Computed values

zinc-blende ZnSe (space group F-43m), P on Zn's site, charge +1, no free-carrier scattering | r2SCAN + T-matrix and Boltzmann transport (remark: this method missed its lab check on dopants that give free carriers; the defect's scattering is probably a little low) | defect density required to reduce the lattice thermal conductivity by 10% at 300 K 3e+18 per cm³ | defect density required to reduce the lattice thermal conductivity by 50% at 300 K 7.6e+19 per cm³
C (carbon) (space group Fd-3m), La substitutional, electrically neutral, paramagnetic with 1 unpaired e⁻ | r2SCAN + T-matrix and Boltzmann transport (remark: this method missed its lab check; leaves out scattering by the defect's spin or reorientation; rough, as its electronic state depends on the k-points; the force constants are rough) | defect density required to reduce the lattice thermal conductivity by 10% at 300 K 1e+18 per cm³ | defect density required to reduce the lattice thermal conductivity by 50% at 300 K 1.3e+19 per cm³
monoclinic gallia, Mo atom occupying a Ga lattice site, tetrahedral Ga site, charge +1, 2 unpaired electrons, no free-carrier scattering, averaged over directions | r2SCAN + T-matrix and Boltzmann transport (remark: this method missed its lab check on dopants that give free carriers; the defect's scattering is probably a little low; leaves out scattering by the defect's spin or reorientation) | defect density required to reduce the lattice thermal conductivity by 10% at 300 K 1.5e+19 per cm³ | defect density required to reduce the lattice thermal conductivity by 50% at 300 K 3.6e+20 per cm³
zinc-blende GeSi, Mg atom occupying a Si lattice site, ordered host lattice, charge-neutral defect, N↑ − N↓ = 2 | PBEsol (partly with r2SCAN force constants) + T-matrix and Boltzmann transport (remark: the same calculation in r2SCAN missed its lab check; leaves out scattering by the defect's spin or reorientation; the change in the bonds probably reaches beyond the atoms calculated; rough, as its electronic state depends on the k-points; the real, disordered material conducts heat much less well) | defect density required to reduce the lattice thermal conductivity by 10% at 300 K 1.6e+18 per cm³ | defect density required to reduce the lattice thermal conductivity by 50% at 300 K 3.5e+19 per cm³
rutile stannic oxide, Fe interstitial defect, q = +2, S = 4/2, without phonon–carrier scattering, orientational average | PBEsol (partly with r2SCAN force constants) + T-matrix and Boltzmann transport (remark: the same calculation in r2SCAN missed its lab check on dopants that give free carriers; the defect's scattering is probably a little low; leaves out scattering by the defect's spin or reorientation) | defect density required to reduce the lattice thermal conductivity by 10% at 300 K 1.6e+19 per cm³ | defect density required to reduce the lattice thermal conductivity by 50% at 300 K 2.3e+20 per cm³
ZnInGaO4 (space group R3m), La on Zn's site, ordered model, charge +1, no free-carrier scattering, averaged over directions | HSE06 (partly with r2SCAN force constants) + T-matrix and Boltzmann transport (remark: the same calculation in r2SCAN missed its lab check on dopants that give free carriers; the defect's scattering is probably a little low; the real, disordered material conducts heat much less well) | defect density required to reduce the lattice thermal conductivity by 50% at 300 K 1.8e+20 per cm³
wurtzite GaN (space group P63mc), interstitial Cl, charge +1, no free-carrier scattering, averaged over directions | HSE06 (partly with r2SCAN force constants) + T-matrix and Boltzmann transport (remark: the same calculation in r2SCAN missed its lab check on dopants that give free carriers; the defect's scattering is probably a little low; rough, as a distortion around the defect is nearly unstable) | defect density required to reduce the lattice thermal conductivity by 10% at 300 K 1.2e+18 per cm³ | defect density required to reduce the lattice thermal conductivity by 50% at 300 K 2.5e+19 per cm³
beta-trisilicon tetranitride (space group P63/m), As atom occupying a N lattice site, 6h N site, charge -2, As relaxed off-centre, no free-carrier scattering, direction-averaged | r2SCAN + T-matrix and Boltzmann transport (remark: this method missed its lab check on dopants that give free carriers; the defect's scattering is probably a little low; may not be converged in the phonon mesh; this method makes the pure crystal's conductivity far too high; a defect's relative effect may be much too large) | defect density required to reduce the lattice thermal conductivity by 10% at 300 K 2.3e+18 per cm³ | defect density required to reduce the lattice thermal conductivity by 50% at 300 K 3e+19 per cm³